DFT results

Task: estimate the rev-vdW-DF2 result for the reaction CH2NH2* → CH2NH* + H* on Si-terminated CoSi2(111).
Answer: N-H bond length in the transition state (breaking bond) 1.36 Å, magnitude of the imaginary vibrational wavenumber at the saddle point, slab kept rigid 1080 1/cm, q_Bader(ads) at the TS -0.99 e and ZPVE correction to the forward barrier height -0.20 eV

Task: estimate the r2SCAN on r2SCAN+rVV10 geometries result for a Si atom (bonded to N and 3 C) of intact adsorbed SiMe3(NMe2) on OH-terminated m-HfO2(-111) (terminal OH: 2.3 nm⁻², bridging OH: 2.3 nm⁻²) (at a coverage of 0.76/nm²).
Answer: initial-state Bader charge of Si (no core hole) 2.83 e, final-state Bader charge of Si, including the core-hole charge 2.00 e and Bader electron gain ΔN of the adsorbate in response to core ionization (overestimates the transferred charge) 0.11

Task: estimate the LAK on r2SCAN geometries result for a Zn atom (bonded to 5 O; 3.01 Å from the defect) at interstitial H (charge -1; as H on metal; nearest metals Zn at 1.7 Å, Zn at 1.7 Å, Zn at 2.7 Å, In at 2.9 Å and Zn at 3.0 Å) in amorphous InGaZnO_x (In/Ga/Zn molar ratio 1/1/2) (remark: such values missed their lab check; a learned potential made the glass; usually not the lowest form at this charge).
Answer: ⁶⁷Zn quadrupole coupling C_Q (eQV_zz/h) 10.4 MHz

Q: What does r2SCAN+rVV10 give for tetragonal (P42/nmc) HfO2 with Gd on 3.12% of the cation sites and Nb on 3.12% of the cation sites (stress-free, one quasi-random Hf30GdNbO64 cell) (remark: not checked against measurements)?
A: The one third of the trace of the optical dielectric tensor is 4.79.

Q: What does CCSD(T)//ωB97X-D3(BJ) give for gaseous BHFCl (name: chlorofluoroborane) (remark: not checked against measurements; the ion is at best metastable)?
A: The adiabatic electron affinity is -0.31 eV and the vertical electron detachment energy of the anion is 0.85 eV.

Task: estimate the r2SCAN+rVV10 result for the reaction O-H* + HfCpCl3 → O-Hf(C5H5)Cl2* + HCl (HfCpCl3 = trichloro(cyclopentadienyl)hafnium) at a full inhibitor layer of acetic acid (bound by AcOH + OH* → C2H3O2* + H2O; 3.4 per nm²), less one molecule per cell, on amorphous SiO2 with 4.1 OH per nm² (1.45 nm² cell) (remark: one patch of a glass that a learned potential made; the slab has a lower form).
Answer: d(H–Cl) of the reacting pair at the TS 1.30 Å, d(Hf–O) of the reacting pair at the TS 2.03 Å, d(O–H) of the reacting pair at the TS 2.13 Å and d(Hf–Cl) of the reacting pair at the TS 3.06 Å

Q: What does DFT (r2SCAN) give for the H_i defect in β-Si3N4 (in the q = +1 charge state)?
A: The d(H–N) to the closest N atom is 1.08 Å, the radial force constant of the shortest H–N pair is 19.4 eV/Å², the 2nd shortest H-N interatomic distance around H is 1.63 Å, the H–N stretching force constant for the 2nd nearest N atom is -2.4 eV/Å², the H–Si interatomic distance (3 closest Si neighbours) is 2.20 Å and the harmonic hydrogen–silicon stretch constant for the 3 closest silicon atoms is 3.3 eV/Å².

Task: estimate the hybrid DFT (HSE06) result for the Au_i defect in ferroelectric orthorhombic ZrO2 (remark: a lower state may be missing; spin-orbit coupling matters here, and is left out; the carriers may be the host's own; less sure for a partly filled d or f shell; the host's gap may be too narrow; this method missed its lab check).
Answer: (+/3+) CTL above the VBM 1.84 eV and (+/3+) CTL below the CBM 3.69 eV